| Formula | Symmetry | System | Functional | Result |
|---|---|---|---|---|
| stannite-type Cu2CdGeTe4 | - | (110) slab, CdGeTe2 termination above Te, from the bulk band edges | HSE06 | valence band maximum below the vacuum level 5.44 eV |
| zavaritskite (BiOF) | P4/nmm | (101) surface, ending in Bi over O | r2SCAN | computed energy gap at the surface 3.25 eV |